- Cd5S2Se2Te (I-4m2), (100) surface, 8.6 Å film: r2SCAN+rVV10 theoretical minimum direct band gap 1.496 eV
- alpha-AlF3 (R-3c), Ga substituting for Al, 1 in 8: PBEsol energy of substitution 3.91 eV